Simulation summary

crystal, symmetry, case, functional, remark, result, measured
Zr3FeCo2Ga3, P-62m, -, LDA, doubtful: it includes the strain energy of another functional's geometry, mixing energy relative to ZrCoGa and ZrFeGa in the P-62m structure 4.906 meV per atom, -
V2O5 (vanadia), C2/m, "sheet, 2 layers thick", r²SCAN+D3(BJ), -, ionization potential (IP) 9.10 eV, -
Cs2NaFeBr6, I4/mmm, "Ba substituting for Cs, 1 in 6", HSE06, not the ground state; doubtful: it includes the strain energy of another functional's geometry, ΔE_sub -2.20 eV, -
Bi2Sb2Se3Te3, -, "neutral Sb-on-Te antisite (3-fold site) in a sheet, 20-atom cell", TASK, doubtful, EA 4.98 eV, -
HfSb2 (hafnium diantimonide), I4/mcm, "(101) facet, film thickness 11.3 Å", LDA, doubtful: it includes the strain energy of another functional's geometry, surface energy σ 1.33 J/m², -
Sn3Te2S2, P-1, "Bi substituting for Te, 1 in 10", r2SCAN, -, density of states within about 0.4 eV of the Fermi energy 0.336 states/eV per atom, -
Al6As5Sb, Pmm2, "neutral Al vacancy (site 2 of 4), 48-atom supercell, referenced to the pure elements", LDA, doubtful: it includes the strain energy of another functional's geometry, energy of formation 4.33 eV, -
BaAg3Te3, R-3, "I substituting for Te, 1-in-12 replacement", TASK, -, density of states within about 0.4 eV of the Fermi energy 0.480 states/eV per atom, -
PtPd3P, C2/m, -, PBEsol, -, lowest zone-center optical phonon frequency (negative if imaginary) 45.51 cm^-1, -
Fe5C2(001) surface, C2/c, film thickness 7.3 Å, HSE06, -, magnetic moment per atom 1.81 μB/atom, -
La2Sn2O7, Fd-3m, "Cu substituting for Sn, 1 in 8", HSE06, -, calculated largest eigenvalue gap in the neighborhood of the Fermi level 2.279 eV; calculated energy gap between occupied and unoccupied states 1.284 eV; net magnetic moment of the simulation cell (spin only) 1 Bohr magnetons; maximum site-projected spin moment 0.528 Bohr magnetons, "undoped La2Sn2O7 (pyrochlore, Fd-3m): band gap = 4.5 eV"
Sn2SeSO10, C2, -, r²SCAN0, -, calculated band-gap energy 5.29 eV, -
Sc2Hf3NbN6, C2/m, "S substituting for N (site 1 of 2), 1-in-18 replacement", PBEsol, -, density of states within about 0.4 eV of the Fermi energy 0.265 states/eV per atom, -
MgHf2C, P63/mmc, "Cd substituting for Mg, 1 in 8", LDA, -, density of states within about 0.4 eV of the Fermi energy 0.656 states/eV per atom, -
ordered WTe1.5Se1.5, P-1, -, r²SCAN+rVV10, -, mean interatomic distance between selenium and its 2 nearest neighbouring atoms 2.626 angstrom, -
Mo12S15Br, R3, -, r2SCAN, -, a-axis length 9.341 angstrom; lattice parameter c 21.59 angstrom, -
Pt3Ag2, I4/mmm, "(101) surface, 8.3 Å film", HSE06, doubtful: it includes the strain energy of another functional's geometry, surface energy σ 1.40 J/m², -
NbW8, I4/mmm, "(100) surface, 9.5 Å film", HSE06, -, workfunction 4.34 eV, -
ZrNi5Si, P4/mmm, "Fe substituting for Ni (12-fold site), 1-in-20 replacement", SOGGA11, -, density of states within about 0.4 eV of the Fermi energy 0.464 states/eV per atom, -
TiMo3S4Se4, P3m1, -, GFN1-xTB (tight binding), doubtful: it relaxed to a cell whose proportions differ from the given one's by over 8%, density of states within about 0.4 eV of the Fermi energy 0.238 states/eV per atom, -
LaTeSe2O, P4/nmm, -, SevenNet-0 (machine-learned potential), without LO-TO splitting, highest phonon wavenumber at q = 0 (without LO–TO splitting) 411 cm^-1, -
Zr4Cu6AlGa, Fmm2, -, AM05, -, calculated band-gap energy 0.00 eV, -
BaScAu, P4/nmm, "(100) surface, 14.5 Å film", rev-vdW-DF2, doubtful: it includes the strain energy of another functional's geometry, surface energy σ 0.82 J/m², -
TaVGe, Pnma, -, r²SCAN+D3(BJ)-ATM, -, calculated band-gap energy 0.00 eV, -